According to DFT (r2SCAN), BaS₃₂Sc₃₁ (space group Pm) has a specific surface energy of the easiest face in its most favourable termination of 0.93 J/m2. According to r2SCAN+rVV10, Be₃MgPo₂Te₂ (space group P-4m2) has a bulk modulus of 50 GPa. According to DFT (r2SCAN), zircon O₄ScV has a modulus of rigidity of 47 GPa and an E of 129 GPa. At the DFT (r2SCAN) level, PtSrTe (space group P2₁3) shows a modulus of rigidity of 16 GPa and an E of 45 GPa. At the DFT (r2SCAN) level, vysotskite (PdS) (space group P42/m) shows a density ρ of 6.61 g cm⁻³, an E_hull (compound itself excluded from the hull) of -128 meV/atom and an E_coh per atom of 3.99 eV atom⁻¹. In experiments on it, the density is 6.7 g/cm³ (tetragonal, 298 K) and the cohesive energy is 724 kJ/mol (heats of formation). According to hybrid DFT (HSE06), GaO₃Tl (space group Pna2₁) has a formation energy per atom of -1.22 eV atom⁻¹. At the a search for surface states (r2SCAN) level, Ga₂Ge₂O₇ (space group C2/c) (remark: may differ on a face or cut of like energy) shows a theoretical combined extension of occupied and unoccupied surface states into the gap of 0.37 eV, a theoretical energy by which filled surface states extend into the bandgap of 0.27 eV and a theoretical extension of empty surface states into the gap from the conduction band edge of 0.10 eV. According to DFT (r2SCAN), quaternary Heusler CoMnRhSn has a volume of 14.4 Å^3/atom. According to hybrid DFT (HSE06), BiK₃O₃ (space group I-43m) has a theoretical VBM–CBM gap of 4.07 eV. According to r2SCANh, PdZn15Ge8Si8As32 (space group P-4) has a volume of 21.9 Å^3/atom. At the r2SCAN+rVV10, against HSE06's band edges level, the hydrogen interstitial in Be₃HgTe₄ (space group P-4m2) shows a depth of the donor charge transition level from the CBM of 1.13 eV, an acceptor ionization energy ΔEA from the valence band edge of 0.63 eV, a depth ΔE of the deepest defect level from the closer of Ec and Ev of 0.63 eV and a ΔE_form(H_i, q = +1) at the VBM of 1.33 eV. According to DFT (r2SCAN), a C₄Pt₂Ti₃W₂(0001) slab (space group R-3m) has a surface energy per unit area of 1.68 J/m2. According to DFT (r2SCAN), Bi₃GdO₆ (space group P-4) has a formation energy per atom of -1.83 eV atom⁻¹. At the DFT (r2SCAN) level, B₈Hf₅Sn₂ (space group P-6m2) shows a bulk modulus of 182 GPa. According to DFT (r2SCAN), BaTh(BO3)2 (space group R-3) (remark: with most of the surface rearranged) has a surface energy weighted by Wulff facet area fractions of 0.62 J/m2, a fraction of the Wulff shape covered by the predominant {hkl} family of 65 %, a flatness of the equilibrium crystal shape of 1.06, an elongation of the Wulff polyhedron of 1, a sphericity of the Wulff shape of 0.90 and an energy of formation for a particle 5 nanometres in size of -3.164 eV atom⁻¹. At the DFT (r2SCAN) level, CsP₂RbSn₂ (space group P3m1) shows a clamped-ion permittivity ε∞ computed with the r2SCAN functional of 8.07.